{"formula": "monoclinic hafnia", "case": "lutetium–tantalum defect pair (LuHf–TaHf)", "xc": "HSE", "remark": "shallow levels aren't counted", "most positive stable charge state [e]": 1, "min. stable charge state [e]": -2}